Computed values

amorphous mixed oxide of indium, gallium and zinc in the atomic proportions 3:2:1, O atom (bonded to 3 In and 1 Ga; 3.71 Å from the defect) at an O vacancy holding one H (charge -1; as H on metal; the missing O was bonded to 2 In and 2 Ga; nearest metals In at 2.0 Å, In at 2.3 Å, Ga at 2.3 Å, Ga at 2.3 Å and In at 2.9 Å)
functional: HSE06 on r2SCAN geometries
remark: such values missed their lab check; a learned potential made the glass; it may ionize in a larger cell; metals trap two of the electrons, and in HSE06 such forms are almost never as stable as charge +1
¹⁷O quadrupole coupling C_Q (eQV_zz/h): 3.95 MHz

the gas-phase dissociation SiMeCl3⁺ → SiCl3⁺ + CH3
functional: ωB97M-V//ωB97X-D3(BJ)
remark: not checked against measurements
0 K dissociation energy: 1.09 eV

the gas-phase reaction Ga(OEt)3 + H2S → Ga(OEt)2(SH) + EtOH
functional: r2SCAN-D4//PBE0-D3(BJ)
remark: not checked against measurements
ΔrH(298 K): -33.5 kJ/mol

(0001) face of 4H-SiC with one hydrogen atom bonded to every surface silicon atom, etch step (*C)3SiH + HF(g) + H2O(g) → (*C)3SiF + H2(g) + H2O(g) (HF replacing H, with H2O as the proton's relay), computational cell spanning 0.98 nm² in the surface plane
functional: HSE06-D3(BJ)//r2SCAN+rVV10 with a ωB97M-V cluster correction
remark: not checked against measurements; on the hexagonally stacked one of this polytype's two terraces
pre-reaction coadsorption energy of the two molecules (negative values indicate binding): -0.61 eV
E_rxn (non-interacting products minus non-interacting reactants): -1.29 eV
adsorbed product complex energy with respect to the isolated reactants: -1.54 eV
energy to remove the two co-adsorbed product molecules to the gas phase: 0.25 eV

fcc Ir(111) after random deposition of 3.9 Cl atoms per nm² and a subsequent anneal, mean over 2 configurations, 102 Å² surface unit cell
functional: PBEsol+SOC + Boltzmann transport
remark: the same calculation in r2SCAN missed its lab check
diffusivity of surface scattering, 1 - p (0 if perfectly specular): 0.868
excess resistivity × film thickness per surface, thick-film limit: 5.41 μΩ cm nm

amorphous mixed oxide of indium, gallium and zinc in the atomic proportions 1:3:2, O atom (bonded to 3 Ga at 1.85 to 1.86 Å), sample 7, generated by quenching, no defect introduced
functional: r2SCAN with semicore states
remark: such values missed their lab check; a learned potential made the glass
¹⁷O quadrupole coupling C_Q (eQV_zz/h): 5.56 MHz

gaseous In(OH)2, name: dihydroxoindium
functional: binary-encounter-Bethe (BEB) theory on Hartree-Fock orbitals with an ωB97M-V threshold
remark: not checked against measurements
electron-impact ionisation rate coefficient for Maxwellian electrons at kT = 2 eV: 2e-16 m³/s
electron-impact ionisation rate coefficient for Maxwellian electrons at kT = 3 eV: 1.4e-15 m³/s
electron-impact ionisation rate coefficient for Maxwellian electrons at kT = 5 eV: 8.9e-15 m³/s
electron-impact ionisation rate coefficient for Maxwellian electrons at kT = 10 eV: 4.6e-14 m³/s

ruthenium at the Σ13 (510)[001] symmetric tilt boundary of face-centered cubic Cu, one segregated atom for every 0.98 nm² of boundary
functional: RPBE
remark: only its sign in r2SCAN was checked against measurements
effect of solute on work of separation, per solute atom, Rice-Wang (positive = cohesion-enhancing, negative = embrittling), without solute rearrangement to other surface sites: 0.74 eV

hydroxylated α-Al2O3(0001) surface with 15.3 bridging OH groups per nm², band of the O-H stretch of hydrogen-bonded OH bonded to two Al (the lower in wavenumber of 2 such; one mode per cell) at the reacting site after the step O-H* + MoCl5 → O-MoCl4* + HCl, cell covering 1.4 square nanometres
functional: rev-vdW-DF2
remark: the product may have lower forms
d_avg of the bonds involved in the stretching mode: 0.986 Å

gaseous SiCl3N(C(CH3)(NCH(CH3)2))(CH(CH3)2), 10 Pa mixed with 100 Pa of N2
functional: unimolecular rate theory on ωB97M-V//PBE0-D3(BJ)
remark: this method missed its lab check on main-group rates; faster routes may be missing
base-10 logarithm of the total one-step unimolecular dissociation rate in s⁻¹ at 100 °C: -18.8
base-10 logarithm of the total one-step unimolecular dissociation rate in s⁻¹ at 200 °C: -12.0
base-10 logarithm of the total one-step unimolecular dissociation rate in s⁻¹ at 300 °C: -7.6
base-10 logarithm of the total one-step unimolecular dissociation rate in s⁻¹ at 400 °C: -4.3
temperature needed for one-step unimolecular decomposition at a total rate of 0.01 s⁻¹: 485 °C

gaseous TaF3Cl2, name: dichlorotrifluorotantalum
functional: binary-encounter-Bethe (BEB) theory on Hartree-Fock orbitals with an ωB97M-V threshold
remark: not checked against measurements; Hartree-Fock's electronic state may differ from DFT's
electron-impact ionisation rate coefficient for Maxwellian electrons at kT = 2 eV: 7.1e-17 m³/s
electron-impact ionisation rate coefficient for Maxwellian electrons at kT = 3 eV: 9.2e-16 m³/s
electron-impact ionisation rate coefficient for Maxwellian electrons at kT = 5 eV: 8.6e-15 m³/s
electron-impact ionisation rate coefficient for Maxwellian electrons at kT = 10 eV: 5.9e-14 m³/s

the gas-phase dissociation SnO(OH)⁻ → SnO⁻ + OH
functional: ωB97M-V//ωB97X-D3(BJ)
remark: not checked against measurements
0 K dissociation energy: 4.08 eV

the gas-phase reaction HfCl3(OEt) → HfCl3 + OEt
functional: a collision-limit estimate on ωB97M(2)//PBE0-D3(BJ)
remark: not checked against measurements
log10 of an upper bound on the high-pressure rate constant in s⁻¹ at 200 °C: -38.2
log10 of an upper bound on the high-pressure rate constant in s⁻¹ at 300 °C: -28.2
log10 of an upper bound on the high-pressure rate constant in s⁻¹ at 400 °C: -21.1

tantalum disilicide (P6222, hexagonal), manganese interstitial
functional: PBEsol on r2SCAN geometries
remark: not checked against measurements
E_sol(Mn) vs. bulk Mn: 1.97 eV

tungsten disilicide (I4/mmm, tetragonal), C11b crystal stretched along [001] under a constant background P = −2 GPa, stress and strain given as increments from the hydrostatic state, all other stress increments relaxed to zero
functional: r2SCAN
separation of the tungsten–silicon neighbours most extended by the load at 0% applied tensile strain: 2.620 Å
separation of the tungsten–silicon neighbours most extended by the load at 1% applied tensile strain: 2.648 Å
separation of the tungsten–silicon neighbours most extended by the load at 2.5% applied tensile strain: 2.689 Å
separation of the tungsten–silicon neighbours most extended by the load at 5% applied tensile strain: 2.763 Å
separation of the tungsten–silicon neighbours most extended by the load at 7.5% applied tensile strain: 2.839 Å

hydrogen-covered GaN(000-1), neutral C atom on N's site, 3/4 ML H, 1.05 nm² supercell
functional: rev-vdW-DF2//r2SCAN+rVV10
remark: r2SCAN+rVV10 missed its lab check; the polar slab has an unscreened field
segregation energy from the fifth atomic layer to the top atomic layer (a covered site) (negative if favourable): -0.35 eV
segregation energy from the fifth atomic layer to the top atomic layer (a threefold site) (negative if favourable): -0.48 eV
segregation energy E_seg in the third atomic layer relative to the fifth (negative if favourable): -0.18 eV

α-GeTe (R3m), Cl on Te's site
functional: r2SCAN+rVV10
Bader charge on Cl for defect charge state q = +1: -0.62 e

gaseous MnBr(CO)4, name: bromotetracarbonylmanganese
functional: ωB97M-V//ωB97X-D3(BJ)
Mn 3d character of the excess-electron orbital in the relaxed anion: 55 %
C 2p character of the excess-electron orbital in the relaxed anion: 19 %
O 2p character of the excess-electron orbital in the relaxed anion: 9 %
Br 4p character of the excess-electron orbital in the relaxed anion: 7 %
C 2s character of the excess-electron orbital in the relaxed anion: 6 %
excess-electron orbital RMS radius (optimised anion): 1.7 Å

clean Ru(0001), C atom (bonded to 3 H and C; one of 2 alike) of intact adsorbed AlMe2(OiPr), areal coverage of 0.99 per square nanometer
functional: RPBE ΔSCF on r2SCAN+rVV10 geometries
remark: its lab check passed, but had no case like this; at best metastable, as a reacted form is lower
Fermi-referenced C 1s XPS binding energy calibrated to a single measured peak: 284.78 eV

interstitial O at the Σ7 (321)[-111] symmetric tilt grain boundary in bcc W, coverage of 1 O per 0.38 nm² of grain boundary, strained in tension perpendicular to the boundary at 0 K without Poisson contraction, 60-site bicrystal supercell with a smallest lateral dimension of 5.5 Å and boundaries separated by 13 Å
functional: PBEsol
remark: not checked against measurements; too small to tell from the scatter between runs
ideal tensile strength change Δσ_max/σ_max(clean GB): -7.4 %

amorphous Si3N4, surface groups: 4.3 NH2/nm² + 4.3 NH/nm², reaction N-H* + SiH3Me → N-SiH2Me* + H2 (SiH3Me = methylsilane), 1.16 nm² surface unit cell, gas-phase pressure of 10 Pa
functional: transition-state theory on optB88-vdW//r2SCAN+rVV10
remark: r2SCAN+rVV10 missed its lab check on sticking probabilities; its edge-sharing tetrahedra may be unusually reactive; one patch of a glass that a learned potential made; the slab has a lower form
log₁₀ of the net reaction rate per surface site (s⁻¹) at 150 °C, side reactions ignored: -12.4
log₁₀ of the net reaction rate per surface site (s⁻¹) at 250 °C, side reactions ignored: -10.2
log₁₀ of the net reaction rate per surface site (s⁻¹) at 350 °C, side reactions ignored: -8.7
log₁₀ of the net reaction rate per surface site (s⁻¹) at 450 °C, side reactions ignored: -7.6

monoclinic hafnia, oxygen-site selenium, O site, CN = 3 (Hf), d_avg = 2.08 Å, M = 0 μB (q = +2), 1 μB (q = +1)
functional: r2SCAN
remark: it has rearranged away from the named sites; one charge is never the lowest (negative U); such energies were too low in their lab check
vertical photoluminescence energy for electron capture at charge +2: 0.87 eV
vertical absorption energy for exciting an electron from the defect at charge +1 to the conduction band: 4.57 eV

one hydrogen atom introduced into the amorphous Ti35Si22N43 structure, 1 cell, minimum-energy site, neighbor distances d(Ti) = 1.82, 1.90, 2.07 Å, excl. ZPE
functional: r2SCAN
remark: not checked against measurements; a learned potential made the glass
lowest site solution energy per atom referenced to gaseous H2: -0.59 eV

substrate-free Hf0.5Zr0.5O2 film 8 cation layers thick, cut parallel to the (111) plane of the monoclinic P21/c crystal, Hf and Zr on alternate atomic planes, top and bottom surfaces each with 4 × (2 F in place of one O) per 49 Å² cell
functional: r2SCAN+rVV10
remark: not checked against measurements
surface energy (mean of both faces, relative to the crystal and free HF and H2O at 0 K): -0.8 J m-2
relative energy (references: monoclinic P21/c bulk, free HF and free H2O, 0 K): -151.7 meV per cation
ΔE_rxn per O exchanged for 2 F (clean-slab reference, HF consumed, H2O formed, negative if favored): -1.864 eV
absolute difference in E_vac between the top and bottom surfaces: 0.03 eV
ionisation energy minus that of the adsorbate-free film (taken from the bulk valence band edge, mean of both sides): 2.56 eV